Calculated properties

formula, symmetry, theory, heat of formation [eV/atom]
Ca4AsCl5, Immm, r2SCAN+rVV10, -2.46
RbLiO (rubidium lithium oxide), P4/nmm, optB86b-vdW, -1.52